A C atom (in C10H10Ni; bonded to H and 2 C, and to Si of the surface; one of 2 alike) of reacted NiCp2 (inserted into a surface Si-Si bond) on Si(100)-(2×1), with one H on each dimer atom (coverage 0.85 per nm²) was studied in r2SCAN ΔSCF on r2SCAN+rVV10 geometries (remark: not checked against measurements; other products may be lower), where its core-level C 1s binding-energy shift (relative to C bonded to 4 H in gaseous CH4) equals -1.89 eV, its initial-state part of the C 1s shift (relative to C bonded to 4 H in gaseous CH4) equals 1.47 eV and its final-state (screening) part of the C 1s shift (relative to C bonded to 4 H in gaseous CH4) equals -3.36 eV.
A C atom (bonded to 3 H and S) of intact adsorbed MeSO3H on OH-terminated m-HfO2(-111) (terminal OH: 2.3 nm⁻², bridging OH: 2.3 nm⁻²) (θ = 0.76 nm⁻²) was studied in PBEsol ΔSCF on r2SCAN+rVV10 geometries (remark: not checked against measurements; at best metastable, as a reacted form is lower), where its core-level C 1s binding-energy shift (relative to C bonded to 3 H and S in gaseous MeSO3H) equals 0.02 eV.
A C atom (in C2H5; bonded to 2 H and C, and to 3 Ru of the surface; one of 2 alike) of the adsorbed product of the step ZnEt* → Zn* + Et* (earlier: ZnEt2 dissociates at its bond to Et) on bare Ru(0001) (coverage 0.99 per nm²) was studied in r2SCAN ΔSCF on r2SCAN+rVV10 geometries (remark: not checked against measurements; the product may have lower forms), where its core-level C 1s binding-energy shift (relative to C bonded to 3 H and C in gaseous ZnEt2, after adding the adsorbate-free surface's work function) equals -0.89 eV, its initial-state part of the C 1s shift (relative to C bonded to 3 H and C in gaseous ZnEt2, after adding the adsorbate-free surface's work function) equals 2.85 eV and its final-state (screening) part of the C 1s shift (relative to C bonded to 3 H and C in gaseous ZnEt2, after adding the adsorbate-free surface's work function) equals -3.74 eV.
A C atom (bonded to 2 N, and to 3 Mo of the surface) of intact adsorbed 1,3-dimethylimidazol-2-ylidene on clean Mo(110) (θ = 0.89 nm⁻²) was studied in r2SCAN ΔSCF on r2SCAN+rVV10 geometries (remark: not checked against measurements), where its core-level C 1s binding-energy shift (relative to C bonded to 2 N in gaseous IMe, after adding the adsorbate-free surface's work function) equals -0.64 eV, its initial-state part of the C 1s shift (relative to C bonded to 2 N in gaseous IMe, after adding the adsorbate-free surface's work function) equals 2.66 eV and its final-state (screening) part of the C 1s shift (relative to C bonded to 2 N in gaseous IMe, after adding the adsorbate-free surface's work function) equals -3.30 eV.
A C atom (bonded to N and 2 C; C-N 1.37 Å, C-C 1.41 to 1.45 Å) of intact adsorbed benzotriazole on clean (110) surface of RuAl (θ = 1.00 nm⁻²) was studied in RPBE ΔSCF on r2SCAN+rVV10 geometries (remark: not checked against measurements), where its core-level C 1s binding-energy shift (relative to C bonded to N and 2 C in gaseous benzotriazole, 1.38, 1.40 and 1.41 Å from its heavy neighbours, after adding the adsorbate-free surface's work function) equals -1.53 eV.
A C atom (bonded to 3 H and C) of intact adsorbed EtOH on pristine α-Al2O3(0001) (θ = 0.73 nm⁻²) was studied in PBEsol ΔSCF on r2SCAN+rVV10 geometries (remark: not checked against measurements), where its core-level C 1s binding-energy shift (relative to C bonded to 3 H and C in gaseous EtOH) equals -0.27 eV.
A C atom (in a molecule with no bond to the surface; bonded to 2 H, C and Ru; one of 2 alike) of intact adsorbed (2,4-dimethylpentadienyl)(ethylcyclopentadienyl)ruthenium on a-SiO2 with OH coverage of 4.1 nm⁻² (θ = 0.69 nm⁻²) was studied in HSE06 ΔSCF on r2SCAN+rVV10 geometries (remark: not checked against measurements; one small patch, and a learned potential made the glass; the surface is metastable, as it has a lower form), where its core-level C 1s binding-energy shift (relative to C bonded to 2 H, C and Ru in gaseous Ru(EtCp)(dmpd)) equals 0.21 eV.
A C atom (in C9H24HfN3; bonded to 3 H and N; one of 3 alike) of the adsorbed product of the step Hf(NEtMe)4 → Hf(NEtMe)3* + NEtMe* on bare TiN(100) (coverage 0.86 per nm²) was studied in RPBE ΔSCF on r2SCAN+rVV10 geometries (remark: not checked against measurements; the product may have lower forms; the hole is probably overscreened in this small cell), where its core-level C 1s binding-energy shift (relative to C bonded to 3 H and N in gaseous Hf(NEtMe)4, after adding the adsorbate-free surface's work function) equals -1.42 eV.
A C atom (in C3H12HfN3; bonded to 3 H and C) of the adsorbed product of the step N-Hf(NH2)(NEtMe)2* + NH3 → N-Hf(NH2)2(NEtMe)* + HNEtMe (earlier: Hf(NEtMe)4 binds at N-H and loses NEtMe as HNEtMe, then NH3 replaces the grafted group's NEtMe with NH2, releasing HNEtMe) on β-Si3N4(0001) with 6.0 NH2 and 6.0 NH per nm² (coverage 0.67 per nm²) was studied in r2SCAN ΔSCF on r2SCAN+rVV10 geometries (remark: not checked against measurements; the product may have lower forms), where its core-level C 1s binding-energy shift (relative to C bonded to 3 H and C in gaseous Hf(NEtMe)4) equals -1.60 eV, its initial-state part of the C 1s shift (relative to C bonded to 3 H and C in gaseous Hf(NEtMe)4) equals -0.70 eV and its final-state (screening) part of the C 1s shift (relative to C bonded to 3 H and C in gaseous Hf(NEtMe)4) equals -0.90 eV.
Within RPBE ΔSCF on r2SCAN+rVV10 geometries, a C atom (bonded to 2 C and O, and to Ta of the surface) of intact adsorbed acetylacetone (enol) on adsorbate-free cubic-phase TaN(100) with structural distortion (θ = 0.65 nm⁻²) (remark: not checked against measurements; the thin slab distorts; the surface is metastable, as it has a lower form; the slab is probably too thin, so it may be 0.4 eV off; at best metastable, as a reacted form is lower) is found to have a core-level C 1s binding-energy shift (relative to C bonded to O and 2 C in gaseous Hacac, 1.31, 1.38 and 1.49 Å from its heavy neighbours, after adding the adsorbate-free surface's work function) of -3.74 eV.
Within r2SCAN ΔSCF on r2SCAN+rVV10 geometries, a C atom (in C2H6Al; bonded to 3 H and Al) of reacted AlMe2Cl (split into C2H6Al (on Al and F) and Cl (on Al)) on AlN(0001), with three F for every four top Al atoms (coverage 1.00 per nm²) (remark: not checked against measurements; the slab has an unscreened polarization field; other products may be lower) is found to have a core-level C 1s binding-energy shift (relative to C bonded to 3 H and Al in gaseous AlMe2Cl) of -0.25 eV, an initial-state part of the C 1s shift (relative to C bonded to 3 H and Al in gaseous AlMe2Cl) of 0.48 eV and a final-state (screening) part of the C 1s shift (relative to C bonded to 3 H and Al in gaseous AlMe2Cl) of -0.73 eV.
Within r2SCAN ΔSCF on r2SCAN+rVV10 geometries, a C atom (in CH3AlCl; bonded to 3 H and Al) of reacted AlMe2Cl (split into CH3AlCl (on O) and CH3 (on O)) on bare, unpassivated amorphous InGaZnO4 (θ = 0.86 nm⁻²) (remark: not checked against measurements; one small patch, and a learned potential made the glass; other products may be lower) is found to have a core-level C 1s binding-energy shift (relative to C bonded to 3 H and Al in gaseous AlMe2Cl) of -0.53 eV, an initial-state part of the C 1s shift (relative to C bonded to 3 H and Al in gaseous AlMe2Cl) of 0.36 eV and a final-state (screening) part of the C 1s shift (relative to C bonded to 3 H and Al in gaseous AlMe2Cl) of -0.89 eV.
Within r2SCAN ΔSCF on r2SCAN+rVV10 geometries, a C atom (in C4F5; bonded to 2 C, and to Co of the surface) of reacted hexafluorobutadiene (split into C4F5 (on Co and Si) and F (on Si)) on clean Si-Co-Si trilayer-terminated CoSi2(111) (θ = 0.91 nm⁻²) (remark: not checked against measurements; other products may be lower) is found to have a core-level C 1s binding-energy shift (relative to C bonded to 2 C and F in gaseous C4F6, after adding the adsorbate-free surface's work function) of -5.79 eV, an initial-state part of the C 1s shift (relative to C bonded to 2 C and F in gaseous C4F6, after adding the adsorbate-free surface's work function) of -2.34 eV and a final-state (screening) part of the C 1s shift (relative to C bonded to 2 C and F in gaseous C4F6, after adding the adsorbate-free surface's work function) of -3.45 eV.
A C atom (in C4H10Ga; bonded to 3 H and C; one of 2 alike) of the adsorbed product of the step O-H* + GaEt3 → O-GaEt2* + C2H6 on hydroxyl-terminated wurtzite ZnO(0001) with bridging OH at a surface density of 5.6 nm⁻² (θ = 0.92 nm⁻²) was studied in PBEsol ΔSCF on r2SCAN+rVV10 geometries (remark: not checked against measurements; the slab has an unscreened polarization field; the product may have lower forms), where its core-level C 1s binding-energy shift (relative to C bonded to 3 H and C in gaseous GaEt3) equals -2.35 eV.
Within RPBE ΔSCF on r2SCAN+rVV10 geometries, a C atom (in C2H5O; bonded to 3 H and C) of reacted Si(OEt)4 (split into C6H15O3Si (on Ir and O) and C2H5O (on Ir)) on (111) surface of iridium with 25% of its fcc hollows occupied by oxygen in a 2×2 superstructure (θ = 0.98 nm⁻²) (remark: not checked against measurements; other products may be lower) is found to have a core-level C 1s binding-energy shift (relative to C bonded to 3 H and C in gaseous Si(OEt)4, after adding the adsorbate-free surface's work function) of -1.29 eV.
Within HSE06 ΔSCF on r2SCAN geometries, interstitial N next to interstitial O in 4H-SiC (P63mc) (4H polytype, charge -1, on the C site with 4 Si at 1.88 to 1.90 Å, atom: C with 1 N at 1.42 Å, 1 O at 1.44 Å and 2 Si at 1.83 Å, 1.4 Å from the defect) (remark: such values missed their lab check) is found to have a core-level C 1s binding-energy shift (relative to the same site in the perfect crystal) of 1.71 eV and a core-level C 1s binding-energy shift (relative to the mean over C's sites in the perfect crystal) of 1.68 eV.